Simulation summary

Y7Ni2Se2 (space group Imm2)
functional: PBEsol
calculated band-gap energy: 0.00 eV

TaSSe (space group R3m), 2D sheet, 2L
functional: rev-vdW-DF2
calculated band-gap energy: 0.00 eV
measured: bulk TaSSe (1T, P-3m1): band gap = 0 eV (a metal, no gap)

Hf2InB2 (space group Cmmm)
functional: LDA
calculated band-gap energy: 0.00 eV

CoPt2Al4 (space group R-3m)
functional: HSEsol+SOC
calculated band-gap energy: 0.00 eV

(1 0 0)-oriented Ba4PBiO surface (space group I4mm), 7.7 Å thick layer
functional: HSE06
calculated band-gap energy: 0.00 eV

FeZn2 (space group Cmcm)
functional: HSE06
calculated band-gap energy: 0.00 eV

LaAlOSe2 (space group C2/m)
functional: revM11
calculated band-gap energy: 6.17 eV

(1 1 0)-oriented MnRh2Ga surface (space group Fm-3m), 8.4 Å thick layer
functional: HISS
calculated band-gap energy: 0.00 eV

TiPt4, (001) slab, ca. 14 Å thick, in the ordered crystal's own setting, outermost Pt sites occupied by Ni
functional: HISS+SOC
calculated band-gap energy: 0.00 eV

BaCaO2 (space group Pnma), (010) surface, 9.2 Å film
functional: PBEsol
calculated band-gap energy: 1.26 eV

(10-10)-oriented V2CrB6 surface (space group P6/mmm), 17.8 Å thick layer
functional: PBEsol+DMFT
calculated band-gap energy: 0.00 eV

InGeO3 (space group P-31m)
functional: PBEsol
calculated band-gap energy: 1.26 eV

(1 1 0)-oriented Zr5Rh4Cu surface (space group P4/mmm), 7.0 Å thick layer
functional: HSE06
calculated band-gap energy: 0.00 eV

(1 1 0)-oriented Sc8C2O surface (space group C2/m), 5.6 Å thick layer
functional: HSEsol
calculated band-gap energy: 0.00 eV

Cu4MnTe2Se2 (space group C2)
functional: HSE06
calculated band-gap energy: 0.00 eV

(0 1 0)-oriented ZrMoSi surface (space group Pnma), 7.0 Å thick layer
functional: PBEsol
calculated band-gap energy: 0.00 eV

Bi8S9O3 (space group P1)
functional: HSE06
calculated band-gap energy: 1.99 eV

CoAg3Ti2Al2 (space group C222)
functional: HSE06
calculated band-gap energy: 0.00 eV

ScInSe2 (space group R-3m)
functional: r²SCANh+SOC
calculated band-gap energy: 0.73 eV

(0 0 1)-oriented Ti6C2N surface (space group P42/mnm), 9.2 Å thick layer
functional: r²SCAN
calculated band-gap energy: 0.00 eV

Rb2PdI6 (space group Fm-3m), (111) surface, 6.4 Å film
functional: HSEsol
calculated band-gap energy: 1.11 eV

InGa3Te3Se (space group Cm)
functional: PBEsol+D3
calculated band-gap energy: 0.34 eV

ScNiSn (space group F-43m), (110) surface, 10.8 Å film
functional: mBEEF
calculated band-gap energy: 0.00 eV

Fe5Al4Si (space group P4/mmm)
functional: HSE06
calculated band-gap energy: 0.00 eV